Al3Co2W3 (space group P-62m, No. 189), lattice parameters set to Ti3Co2Al3 values by r²SCAN+rVV10 => density of states within about 0.2 eV of the Fermi energy 0.743 states/eV per atom